Calculated properties

[DD-PBE0 on HSE06 geometries] cubic diindium trioxide, N(O) defect, charge +3, spin 1, about C1 symmetry, nucleus: In with 5 O at 2.09 to 2.19 Å, 3.43 Å from the atom with the most spin: indium-115 quadrupole coupling constant eQV_zz/h = 307 MHz, Voronoi spin population of the atom = 0.005 electrons
[r2SCAN on HSE06 geometries] indium gallium zinc oxide (#10), V(Zn) defect, Ga and Zn ordered in rows, charge +1, spin 1/2, about C1 symmetry, nucleus: In with 6 O at 2.09 to 2.37 Å, 2.37 Å from the atom with the most spin (remark: the state is in doubt): indium-115 quadrupole coupling constant eQV_zz/h = 194 MHz, Voronoi spin population of the atom = 0.006 electrons